{"compound": "rhombohedral ZnInGaO4", "space_group": "R3m, no. 160", "system": "potassium substituting for indium, ordered model, charge -2, no free-carrier scattering, 1e20 defects/cm³", "method": "HSE06 (partly with r2SCAN force constants) + T-matrix and Boltzmann transport", "remark": "the same calculation in r2SCAN missed its lab check on dopants that give free carriers; the real, disordered material conducts heat much less well", "average mass-only phonon-defect scattering rate at 0.5 THz [ns⁻¹]": 0.0064, "average mass-only phonon-defect scattering rate at 1 THz [ns⁻¹]": 0.097, "average mass-only phonon-defect scattering rate at 1.5 THz [ns⁻¹]": 0.50, "average mass-only phonon-defect scattering rate at 2 THz [ns⁻¹]": 1.1, "average mass-only phonon-defect scattering rate at 3 THz [ns⁻¹]": 11, "average mass-only phonon-defect scattering rate at 4 THz [ns⁻¹]": 20}
{"compound": "zinc-blende AlAs", "system": "boron substituting for arsenic, neutral, 2 unpaired electrons, 1e20 defects/cm³", "method": "r2SCAN + T-matrix and Boltzmann transport", "remark": "this method missed its lab check; leaves out scattering by the defect's spin or reorientation; rough, as its electronic state depends on the k-points; sensitive to a small gap between the defect's levels", "average mass-only phonon-defect scattering rate at 0.5 THz [ns⁻¹]": 0.011, "average mass-only phonon-defect scattering rate at 1 THz [ns⁻¹]": 0.18, "average mass-only phonon-defect scattering rate at 1.5 THz [ns⁻¹]": 0.92, "average mass-only phonon-defect scattering rate at 2 THz [ns⁻¹]": 3.1, "average mass-only phonon-defect scattering rate at 3 THz [ns⁻¹]": 20, "average mass-only phonon-defect scattering rate at 4 THz [ns⁻¹]": 63}
{"compound": "zinc-blende GaP", "space_group": "F-43m, no. 216", "system": "chlorine substituting for phosphorus, neutral, Cl relaxed off the site, 1e20 defects/cm³", "method": "PBEsol (partly with r2SCAN force constants) + T-matrix and Boltzmann transport", "remark": "the same calculation in r2SCAN missed its lab check; rough, as an atom is too loosely held to be harmonic", "average mass-only phonon-defect scattering rate at 0.5 THz [ns⁻¹]": 4.5e-05, "average mass-only phonon-defect scattering rate at 1 THz [ns⁻¹]": 0.00080, "average mass-only phonon-defect scattering rate at 1.5 THz [ns⁻¹]": 0.0050, "average mass-only phonon-defect scattering rate at 2 THz [ns⁻¹]": 0.025, "average mass-only phonon-defect scattering rate at 3 THz [ns⁻¹]": 0.19}
{"compound": "3C-SiC", "system": "magnesium substituting for carbon, neutral, Mg relaxed off the site, like an interstitial beside a vacancy, 1e20 defects/cm³", "method": "PBEsol (partly with r2SCAN force constants) + T-matrix and Boltzmann transport", "remark": "the same calculation in r2SCAN missed its lab check; from a small supercell, whose images affect the defect strongly", "average mass-only phonon-defect scattering rate at 2 THz [ns⁻¹]": 0.015, "average mass-only phonon-defect scattering rate at 3 THz [ns⁻¹]": 0.082, "average mass-only phonon-defect scattering rate at 4 THz [ns⁻¹]": 0.29, "average mass-only phonon-defect scattering rate at 6 THz [ns⁻¹]": 2.2, "average mass-only phonon-defect scattering rate at 8 THz [ns⁻¹]": 11, "average mass-only phonon-defect scattering rate at 12 THz [ns⁻¹]": 6.4}